At the r²SCAN level, Sc3Pd4In4 (space group #71) shows an average QTAIM atomic volume of Sc of 11.9 Å3, an average QTAIM atomic volume of Pd of 23.5 Å3 and an average QTAIM atomic volume of In of 21.8 Å3.
At the r²SCAN level, Ca2Co5B4 (space group #69) shows an average QTAIM atomic volume of Ca of 11.9 Å3, an average QTAIM atomic volume of Co of 12.2 Å3 and an average QTAIM atomic volume of B of 9.6 Å3.
According to r²SCAN, Ba3ZrRuO7 (space group #107) has an average QTAIM atomic volume of Ba of 22.9 Å3, an average QTAIM atomic volume of Zr of 9.7 Å3, an average QTAIM atomic volume of Ru of 10.8 Å3 and an average QTAIM atomic volume of O of 13.4 Å3.
At the r²SCAN level, CaCu9In2 (space group R-3m) shows an average QTAIM atomic volume of Ca of 12.7 Å3, an average QTAIM atomic volume of Cu of 13.8 Å3 and an average QTAIM atomic volume of In of 18.8 Å3.
At the r²SCAN level, Tm2Cr2C3 (space group #12) shows an average QTAIM atomic volume of Tm of 14.4 Å3, an average QTAIM atomic volume of Cr of 10.7 Å3 and an average QTAIM atomic volume of C of 13.5 Å3.
At the r2SCAN+rVV10 level, C2H10Co2F4N2O6P2 (space group #15) shows an average QTAIM atomic volume of N of 12.0 Å3, an average QTAIM atomic volume of H of 4.0 Å3, an average QTAIM atomic volume of Co of 9.3 Å3, an average QTAIM atomic volume of C of 8.1 Å3, an average QTAIM atomic volume of P of 2.8 Å3 and an average QTAIM atomic volume of O of 15.3 Å3.
According to r²SCAN, Nb2MnRu (space group #123) has an average QTAIM atomic volume of Nb of 13.8 Å3, an average QTAIM atomic volume of Mn of 13.9 Å3 and an average QTAIM atomic volume of Ru of 18.4 Å3.
At the r2SCAN+U level, BaMn2O4 (space group #11) shows an average QTAIM atomic volume of Ba of 25.2 Å3, an average QTAIM atomic volume of Mn of 8.2 Å3 and an average QTAIM atomic volume of O of 14.0 Å3.